{"formula": "TaW2Ti2", "sg": "I4/mmm", "case": "on the lattice of TaW2Mo2", "xc": "r²SCAN", "resistivity times mean free path, ρλ (along c) [10⁻¹⁶ Ω m²]": 11.79}
{"formula": "LaCo2B2", "sg": "I4/mmm", "case": "at 6 GPa", "xc": "SG4", "resistivity times mean free path, ρλ (along c) [10⁻¹⁶ Ω m²]": 9.171}
{"formula": "LaTaGe", "sg": "P4/nmm, #129", "case": "using the LaZrGe cell parameters", "xc": "PBEsol", "resistivity times mean free path, ρλ (along c) [10⁻¹⁶ Ω m²]": 40.84}
{"formula": "PtAl4Si", "sg": "P4/mmm, #123", "xc": "r²SCAN", "resistivity times mean free path, ρλ (along c) [10⁻¹⁶ Ω m²]": 20.26}